First-principles data

amorphous InGaZnO4 surface with 6.9 OH groups per nm², band of the umbrella of CH3 bonded to Sn (3 modes per cell) at the reacting site before the step O-SnMe3* + H2O → O-SnMe2(OH)* + CH4 (earlier: SnMe4 binds at O-H and loses Me as CH4), slab model with a cell area of 1.2 nm² by rev-vdW-DF2 (remark: such values missed their lab check in r2SCAN+rVV10; one small patch, and a learned potential made the glass) -> intensity-weighted mean harmonic frequency 1161 1/cm
NH2/NH-terminated β-Si3N4(0001) (6.0 NH2 nm⁻², 6.0 NH nm⁻²), band of the antisymmetric N-H stretch of NH2 bonded to Si (one mode per cell) at the reacting site before the step N-HfCl3* + N2H4 → N-HfCl2(NHNH2)* + HCl (earlier: HfCl4 binds at N-H and loses Cl as HCl), slab model with a cell area of 1.5 nm² by DFT-PBEsol (remark: such values missed their lab check in r2SCAN+rVV10) -> harmonic normal-mode frequency 3547 1/cm